Task: estimate the DFT-r2SCAN result for a Ga atom (bonded to 4 O; 3.61 Å from the defect) at an O vacancy holding one H (charge +1; as H on metal; the missing O was bonded to 2 In, 1 Ga and 1 Zn; nearest metals In at 2.1 Å, Zn at 2.2 Å, Ga at 2.2 Å, In at 2.8 Å and Ga at 3.3 Å) in a-InGaZnO4 (cooling rate 3 K/ps) (remark: not checked against measurements; a learned potential made the glass; includes a lasting rearrangement of the glass; without the cell's charged background, about 0.2 eV higher per unit of positive charge; with the core hole its sign may differ).
Answer: initial-state Ga 1s binding energy relative to the average for gallium in the defect-free film -0.04 eV and initial-state ΔBE(Ga 1s) vs. the same atom without the defect 0.05 eV

Task: estimate the DFT-r2SCAN result for a Ga atom (bonded to 4 O; 3.03 Å from the defect) at interstitial H (charge -1; as H on metal; nearest metals Ga at 1.6 Å, In at 2.4 Å, Zn at 2.9 Å, Ga at 2.9 Å and Ga at 3.0 Å) in amorphous multicomponent oxide with In, Ga and Zn cations in a mole ratio of 1:3:6 (remark: not checked against measurements; a learned potential made the glass; usually not the lowest form at this charge; without the cell's charged background, about 0.2 eV higher per unit of positive charge; with the core hole its sign may differ).
Answer: initial-state Ga 1s binding energy relative to the average for gallium in the defect-free film -0.12 eV and initial-state ΔBE(Ga 1s) vs. the same atom without the defect -0.09 eV